First-principles data

formula; symmetry; theory; result; experiment
MoO3·2H2O; P1, triclinic; r2SCAN+U+rVV10; "density 2.80 g/cm³; energy above competing phases 23 meV/atom"; H2MoO4(H2O)1 (P21/c): density = 3.124 g/cm³ (given as specific gravity)
ordered K0.5Na0.5Ru2As2; P4/mmm, tetragonal; r²SCAN; "shear modulus 36 GPa; Young's modulus 92 GPa"; -